Calculated properties

B2 AlFe was studied in r²SCAN, where its magnetization M equals 0.38 Bohr magnetons per atom. BaCu (space group R-3m) was studied in rSCAN, where its E_form equals -0.04 eV per atom. Within PBEsol, InN3Sc2 (space group I4/mmm) (at 5 GPa) is found to have a lowest zone-center optical phonon frequency (negative if imaginary) of 135.5 1/cm, a κl,avg (300 K) of 20.15 W/m-K, a κL perpendicular to c at 300 K of 23.15 W/m-K and a mean κ_lat of the monoisotopic crystal at T = 300 K of 20.18 W/m-K. Within LDA, Al3NiRu2 (space group P4/mmm) (on the lattice of Ru2RhAl3) is found to have a DOS within ~0.2 eV of EF of 0.571 states/eV per atom.